DFT results

- 3C-silicon carbide, Ag at the Si position (Ag_Si), charge-neutral, N↑ − N↓ = 3: r2SCAN + T-matrix and Boltzmann transport (remark: this method missed its lab check; leaves out scattering by the defect's spin or reorientation; may not be converged in the phonon mesh) threshold defect concentration (lowering the lattice thermal conductivity at 300 K by 10%) 2.3e+18 cm⁻³, threshold defect concentration (lowering the lattice thermal conductivity at 300 K by 50%) 5.8e+19 cm⁻³
- magnesium oxide (MgO), Al at the Mg position (Al_Mg), q = +1, no scattering by free electrons or holes: r2SCAN + T-matrix and Boltzmann transport (remark: this method missed its lab check on dopants that give free carriers; the defect's scattering is probably a little low) threshold defect concentration (lowering the lattice thermal conductivity at 300 K by 10%) 1.5e+20 cm⁻³
- gallium nitride (GaN), Mn at the Ga position (Mn_Ga), charge state 0, 4 unpaired spins, isotropic average: HSE06 (partly with r2SCAN force constants) + T-matrix and Boltzmann transport (remark: the same calculation in r2SCAN missed its lab check; leaves out scattering by the defect's spin or reorientation; from a small supercell, whose images affect the defect strongly) threshold defect concentration (lowering the lattice thermal conductivity at 300 K by 10%) 4.4e+18 cm⁻³, threshold defect concentration (lowering the lattice thermal conductivity at 300 K by 50%) 6.1e+19 cm⁻³
- α-alumina, Sc at the Al position (Sc_Al), neutral charge state, isotropic average: r2SCAN + T-matrix and Boltzmann transport (remark: this method missed its lab check) threshold defect concentration (lowering the lattice thermal conductivity at 300 K by 10%) 7.3e+19 cm⁻³
- zinc-blende GeSi (F-43m), Ga on Si's site, ordered model, charge -1, no free-carrier scattering: PBEsol (partly with r2SCAN force constants) + T-matrix and Boltzmann transport (remark: the same calculation in r2SCAN missed its lab check on dopants that give free carriers; the real, disordered material conducts heat much less well) threshold defect concentration (lowering the lattice thermal conductivity at 300 K by 10%) 9.2e+18 cm⁻³, threshold defect concentration (lowering the lattice thermal conductivity at 300 K by 50%) 1.8e+20 cm⁻³
- wurtzite AlN (P63mc), As on Al's site, charge -2, As relaxed off the site, no free-carrier scattering, averaged over directions: r2SCAN + T-matrix and Boltzmann transport (remark: this method missed its lab check on dopants that give free carriers; the defect's scattering is probably a little low) threshold defect concentration (lowering the lattice thermal conductivity at 300 K by 10%) 1.7e+18 cm⁻³, threshold defect concentration (lowering the lattice thermal conductivity at 300 K by 50%) 2.5e+19 cm⁻³
- cubic diamond (carbon), Mg interstitial (Mg_i), q = +2, no scattering by free electrons or holes: PBEsol (partly with r2SCAN force constants) + T-matrix and Boltzmann transport (remark: the same calculation in r2SCAN missed its lab check on dopants that give free carriers; from a small supercell, whose images affect the defect strongly) threshold defect concentration (lowering the lattice thermal conductivity at 300 K by 10%) 1.3e+18 cm⁻³, threshold defect concentration (lowering the lattice thermal conductivity at 300 K by 50%) 1.7e+19 cm⁻³
- zinc-blende InAs (F-43m), interstitial F, charge -1, no free-carrier scattering: HSE06 (partly with r2SCAN force constants) + T-matrix and Boltzmann transport (remark: the same calculation in r2SCAN missed its lab check on dopants that give free carriers; the defect's scattering is probably a little low) threshold defect concentration (lowering the lattice thermal conductivity at 300 K by 10%) 1.3e+19 cm⁻³, threshold defect concentration (lowering the lattice thermal conductivity at 300 K by 50%) 2.9e+20 cm⁻³
- germanium (Ge), Na interstitial (Na_i), q = +1, no scattering by free electrons or holes: PBEsol (partly with r2SCAN force constants) + T-matrix and Boltzmann transport (remark: the same calculation in r2SCAN missed its lab check on dopants that give free carriers; the host's gap nearly or wholly closes in this functional) threshold defect concentration (lowering the lattice thermal conductivity at 300 K by 10%) 3.6e+19 cm⁻³, threshold defect concentration (lowering the lattice thermal conductivity at 300 K by 50%) 9.4e+20 cm⁻³
- zinc-blende GaAs (F-43m), La on Ga's site, neutral, La relaxed off the site: r2SCAN + T-matrix and Boltzmann transport (remark: this method missed its lab check; rough, as an atom is too loosely held to be harmonic) threshold defect concentration (lowering the lattice thermal conductivity at 300 K by 10%) 2.8e+18 cm⁻³, threshold defect concentration (lowering the lattice thermal conductivity at 300 K by 50%) 5.2e+19 cm⁻³
- ZnInGaO4 (R3m), vacancy on O's site, ordered model, (1 Zn + 3 In)-coordinated O site, neutral, averaged over directions: HSE06 (partly with r2SCAN force constants) + T-matrix and Boltzmann transport (remark: the same calculation in r2SCAN missed its lab check; the real, disordered material conducts heat much less well; a lower structure may have been missed; this charge state may not be the stable one) threshold defect concentration (lowering the lattice thermal conductivity at 300 K by 10%) 1.4e+19 cm⁻³, threshold defect concentration (lowering the lattice thermal conductivity at 300 K by 50%) 3.9e+20 cm⁻³
- c-boron arsenide, Co at the B position (Co_B), defect charge -1, spin moment 3 μB, phonon-electron scattering not included: r2SCAN + T-matrix and Boltzmann transport (remark: this method missed its lab check on dopants that give free carriers; leaves out scattering by the defect's spin or reorientation) threshold defect concentration (lowering the lattice thermal conductivity at 300 K by 10%) 4.9e+17 cm⁻³, threshold defect concentration (lowering the lattice thermal conductivity at 300 K by 50%) 5.6e+18 cm⁻³